First-principles data

Y8GeTe3S3 (R-3m, rhombohedral)
functional: r²SCAN+rVV10
interband ε2 (0.5 eV): 46
interband ε2 (0.75 eV): 21
interband ε2 (1 eV): 16
interband ε2 (1.25 eV): 12
interband ε2 (1.5 eV): 8.8
interband ε2 (2 eV): 9.9

Mg2TaPd9 (P4/mmm, tetragonal)
functional: r2SCAN meta-GGA
interband ε2 (3 eV): 14
interband ε2 (5 eV): 5.7

CaCu3Ni4O12 (Im-3)
functional: r²SCAN+U
interband ε2 (3 eV): 6.4
interband ε2 (5 eV): 3.7

Sc6CuIn2 (P-62m, hexagonal)
functional: r2SCAN meta-GGA
interband ε2 (3 eV): 8.9
interband ε2 (5 eV): 5.3